DFT results

compound & symmetry & theory & effective mass of electrons [m₀] \\
\hline
Y$_7$InO$_{12}$ & Pm & PBEsol & 0.85 \\